transition-state theory with Eckart tunneling on ωB97M-V//ωB97X-D3(BJ) gives the exchange reaction SiH(CH$_3$)$_3$(g) + BH$_3$(g) → SiH$_2$(CH$_3$)$_2$(g) + BH$_2$CH$_3$(g) (remark: not checked against measurements) a log10 per-collision reaction probability (HPL, 100 °C) of -11.3, a log10 per-collision reaction probability (HPL, 200 °C) of -9.9, a log10 per-collision reaction probability (HPL, 300 °C) of -9.0 and a log10 per-collision reaction probability (HPL, 400 °C) of -8.4.

transition-state theory on rev-vdW-DF2//r2SCAN+rVV10 gives the reaction [C4H9O3P]H* + MoO2Cl2 → [C4H9O3P]MoO2Cl* + HCl at a full inhibitor layer of butylphosphonic acid (bound by BuPO3H2 + OH* → PC4H10O3* + H2O; 3.4 per nm²), less one molecule per cell, on amorphous SiO$_2$ with 4.1×10¹⁴ OH/cm² (1.45 nm² supercell, gas pressure 10 Pa) (remark: not checked against measurements; one patch of a glass that a learned potential made; the slab has a lower form; with estimated vibrations) a log10 of the reactive sticking probability at 400 °C of -1.5.